formula & case & functional & remark & segregation energy relative to the equivalent site in bulk RuAl (negative if bound), most stable site [eV] \\
\hline
CsCl-type RuAl Σ9 (221)[1$\bar{1}$0] symmetric tilt grain boundary with interstitial N & 1.25 solutes per nm² of boundary & r²SCAN & not checked against measurements & -0.64 \\